| Formula | Case | Theory | Remark | ΔW_sep per solute atom (Rice-Wang), as-cleaved solute site, negative for embrittlement [eV] |
|---|---|---|---|---|
| Ca impurity at the Σ5 (310)[001] symmetric tilt grain boundary in face-centered cubic Cu | 1 solute atom per 0.81 nm² | PBEsol | only its sign in r2SCAN was checked against measurements | -0.64 |